Computed values

Q: What does r2SCAN+rVV10 give for La₆SnBi₂Te₃ (space group C2/m, monoclinic)?
A: The total DOS at the Fermi energy calculated with SOC is 0.39 per eV per atom.

Q: What does r2SCAN+rVV10 give for La6PtSe5 (space group C2/m)?
A: The total DOS at the Fermi energy calculated with SOC is 0.48 per eV per atom.